DFT results

* amorphous InGaZnO4 (cooled at 270 K/ps), In atom (with a share of the trapped electrons; neighbours O at 2.16, 2.19, 2.19, 2.25 and 2.55 Å; nearest metal Zn at 2.63 Å; 2.0 Å from the defect) at an O vacancy (charge 0; the missing O was bonded to 1 In, 1 Ga and 2 Zn; nearest metals Zn at 1.8 Å, Ga at 1.9 Å, In at 2.0 Å, Zn at 2.5 Å and Zn at 3.7 Å): r2SCAN ΔSCF (remark: not checked against measurements; a learned potential made the glass) In 3d core-level binding energy shift relative to the In average in the defect-free film -0.31 eV